DFT results

potassium lithium bismuth fluoride (KLiBi2F8) (P-1) by r2SCAN -> average atomic basin volume of potassium from Bader analysis 17.7 Å^3, average atomic basin volume of lithium from Bader analysis 3.9 Å^3, average atomic basin volume of bismuth from Bader analysis 17.0 Å^3, average atomic basin volume of fluorine from Bader analysis 15.8 Å^3
Ca2MgAl2Si3O12 (P-1) by r2SCAN + SOC -> spin-orbit-induced spin splitting in the valence band 0.00 meV, spin-splitting parameter α of the valence band 0.00 eV Å, magnitude of the conduction-band spin splitting 0.00 meV, conduction-band spin-splitting coefficient α 0.00 eV Å
Rb3SbS4 (Pnma) by r2SCAN+rVV10 -> ΔE_f -1.1 eV atom⁻¹
BaCuSb2Te4 (Cmcm) by r2SCAN+rVV10 -> electronic density of states at the Fermi level N(E_F) 0.19 per eV per atom
La4ZnGeO (Cmcm) by r2SCAN -> average volume per atom 27 Å3/atom
Pr-Zn compound PrZn2 (Imma) by r2SCAN -> real relative permittivity (n² − k²) at 633 nm -4.9, absorptive part ε_2 of the complex permittivity for 633 nm light 18
sodium thallium yttrium bromide (NaTl2YBr6) (P2_1/c) by r2SCAN+rVV10 -> electric field gradient V_zz at Na 0.184 ×10²¹ V/m², EFG asymmetry (Na) 0.66, absolute value of the nuclear quadrupole coupling constant of sodium 0.463 MHz, max. NQR freq. (Na) 0.247 MHz, electric field gradient V_zz at Tl -4.03 ×10²¹ V/m², EFG asymmetry (Tl) 0.35
Mn-Ag-Au compound Mn2AgAu6 (C2/m) by r2SCAN -> magnetic moment per atom 0.0 μB/atom
Ca6InO8 (Fm-3m) by r2SCAN -> Ca 3d PDOS at E_F (states/eV/Ca atom) 0.028, In 5s PDOS at E_F (states/eV/In atom) 0.001, In 5p PDOS at E_F (states/eV/In atom) 0.006, O 2p PDOS at E_F (states/eV/O atom) 0.53
lithium thallium scandium bromide (LiTl2ScBr6) (P2_1/c) by r2SCAN+rVV10 -> ⟨q_Bader⟩(Li) 0.91 e, ⟨q_Bader⟩(Tl) 0.72 e, ⟨q_Bader⟩(Sc) 1.92 e, ⟨q_Bader⟩(Br) -0.71 e
Pb4La2O7 (P-1) by r2SCAN+rVV10 -> G-modulus 17.2 GPa, elastic modulus 44.0 GPa, Poisson ratio 0.28, ρ 8.01 g/cc, K 30.3 GPa, universal anisotropy factor A_U 3.5
holmium nickel silicide (HoNiSi2) (Cmcm) by r2SCAN -> shortest Ni–Si bond length 2.24 Å, shortest Ho–Si bond length 2.99 Å
gallium orthovanadate (I-4) by r2SCAN -> ab-plane hole mass 8.3 mₑ, hole mass parallel to the c-axis 12 mₑ
C14 Laves phase ThTc2 by r2SCAN -> reflectance at 450 nm 63 %, reflectance at 550 nm 64 %, reflectance at 633 nm 66 %, reflectance at 650 nm 67 %
lithium ytterbium indium germanide (LiYb2InGe2) (Pnma) by r2SCAN -> calculated electronic band gap E_g with SOC included 0.00 eV
Sr2CaBi2 (P-3m1) by r2SCAN+rVV10 -> electric field gradient V_zz at Sr -0.129 ×10²¹ V/m², EFG asymmetry (Sr) 0.00, absolute value of the nuclear quadrupole coupling constant of strontium 0.954 MHz, max. NQR freq. (Sr) 0.159 MHz, electric field gradient V_zz at Ca 1.23 ×10²¹ V/m², EFG asymmetry (Ca) 0.00